Simulation summary

With DFT (PBEsol), we obtain for tetragonal CaTa$_{2}$O$_{6}$ (space group P4/mmm, No. 123) (at the lattice parameters of SrTa$_{2}$O$_{6}$) a calculated direct band gap of 2.680 eV.
With DFT (r2SCAN), we obtain for Si4GeSn3 (space group R3m) (-1% biaxial strain in the (0001) plane) a wavenumber of the lowest-lying optical phonon at the Brillouin zone centre (negative if imaginary) of 36.56 cm⁻¹.
Calculations on Cd7S3SeTe3 (space group R3m) with PET-OMat-S (machine-learned potential) yield a bulk modulus B$_{0}$ of 42 GPa.
Calculations on W3Mo3Ru2 (space group P-4m2) with PET-OMat-S (machine-learned potential) yield an average volume per atom of 16 Å³ per atom.
With SevenNet-0 (machine-learned potential), we obtain for triclinic InGaSe$_{2}$ (space group P$\bar{1}$, No. 2) a G$_{VRH}$ of 7.29 GPa, a Young's modulus (Voigt–Reuss–Hill average) of 18.59 GPa, a max. Γ phonon freq. (computed cell) of 258.2 cm⁻¹, a Poisson's ratio ν$_{H}$ in the Hill approximation of 0.274, an isotropic aggregate V$_{P}$ of 2.194 km s⁻¹ and a shear sound speed (polycrystalline) of 1.224 km s⁻¹.
With optB86b-vdW, we obtain for TiNbAu (space group P4/nmm) (+2.4% uniaxial strain along [100]) an average volume per atom of 17 Å³ per atom.
With hybrid DFT (HSE06), we obtain for rhombohedral Ba$_{4}$TeSe$_{3}$ (space group R$\bar{3}$m, No. 166) a calculated bandgap of 2.5 eV.
Calculations on orthorhombic Cd$_{2}$Be$_{2}$SSe$_{3}$ (space group Amm2, No. 38) with DFT (LDA) yield an effective mass of electrons of 0.15 m0.
With DFT (r2SCAN), we obtain for Gd3ScO (space group Pm-3m) (-2.4% biaxial strain in the (001) plane) (remark: not the ground state) an average volume per atom of 24 Å³ per atom.
Calculations on NiAs-type AlAs (space group P6$_{3}$/mmc, No. 194) (uniaxial [0001] strain of +1%) with DFT (LDA) yield a wavenumber of the lowest-lying optical phonon at the Brillouin zone centre (negative if imaginary) of 156.5 cm⁻¹.
Calculations on SrBaAsCl (space group R3m) with DFT (r2SCAN) (remark: doubtful) yield a hole effective mass (harmonic mean over directions) of 0.862 m0.
With DFT (LDA), we obtain for YSc5N6 (space group P-3m1) a ΔE$_{f}$ of -2.3 eV atom⁻¹.